First-principles data

At the transition-state theory on HSE06-D3(BJ)//r2SCAN+rVV10 level, tetrakis(dimethylamido)hafnium adsorbed on a full inhibitor layer of (dimethylamino)trimethylsilane (bound by SiMe3(NMe2) + H* → SiC3H9* + C2H7N; 3.1 per nm²) on hydroxylated monoclinic HfO2(-111), with 2.3 terminal OH and 2.3 bridging OH per nm² (1.31 nm² cell) (remark: not checked against measurements; with estimated vibrations) shows a common logarithm of k_des in s⁻¹ for the molecularly adsorbed species leaving intact at 150 °C of 11.5 and a common logarithm of k_des in s⁻¹ for the molecularly adsorbed species leaving intact at 250 °C of 13.0.